First-principles data

Gd1 Nb1 O6 Ti1 (space group #14) | HSE | calculated band gap 5.08 eV